DFT results

According to r2SCAN meta-GGA, LiBi$_2$PtO$_6$ in #14 has a calculated band gap with spin-orbit coupling of 0.00 eV.

According to r²SCAN+rVV10, Ba3InBi in C2/m has a calculated band gap with spin-orbit coupling of 0.00 eV.